{"formula": "the gas-phase dissociative electron attachment e⁻ + OtBu → Me2CO + CH3⁻", "case": "parent molecule: tert-butoxyl radical", "xc": "PBE0-D3(BJ)//ωB97X-D3(BJ)", "remark": "not checked against measurements", "thermodynamic energy threshold E_thr at 0 K [eV]": 0.26}